When FeCo3Ni [P21/m] is calculated with r2SCAN, the heat of formation is 0.0 eV atom⁻¹. We ran HSE06 on Hf8Co4As3P [Cm] (remark: doubtful: it includes the strain energy of another functional's geometry) and found that its heat of formation is -0.7 eV atom⁻¹. We ran SCAN+rVV10 on Ti3CrSi4 [R-3m] (remark: doubtful: it includes the strain energy of another functional's geometry) and found that its heat of formation is -0.3 eV atom⁻¹. When ordered In$_{0.625}$Ga$_{0.375}$P [C2/m, monoclinic] is calculated with LDA (remark: doubtful: it includes the strain energy of another functional's geometry), the heat of formation is 0.0 eV atom⁻¹. When Rh$_2$Ru$_3$Sc$_6$ [Immm, orthorhombic] is calculated with r2SCAN+SOC, the heat of formation is -0.7 eV atom⁻¹. We ran SevenNet-l3i5 (machine-learned potential) on Rb2GeSe2O8 [R-3m] and found that its heat of formation is -1.1 eV atom⁻¹. When 2H-NbS2 [P63/mmc] is calculated with optPBE-vdW, the heat of formation is -1.2 eV atom⁻¹. Experiment gives NbS2 (phase not stated) a formation enthalpy of -356 kJ/mol (298.15 K). When Cu3Bi [P63/mmc] is calculated with PBEsol, the heat of formation is 0.1 eV atom⁻¹.